Computed values

amorphous InGaZnO4 of low density (5.24 g/cm³), O atom (bonded to 2 In, 1 Ga and 1 Zn at 1.87 to 2.18 Å), defect-free, quenched sample 4
functional: LAK on r2SCAN geometries
remark: such values missed their lab check; a learned potential made the glass; the sign means little, as η is near 1
¹⁷O NMR quadrupolar coupling parameter C_Q: 1.86 MHz